Simulation summary

r²SCAN predicts that Ba16Re6O37 in C2/m has a hole mass (along b) of 0.53 m_e.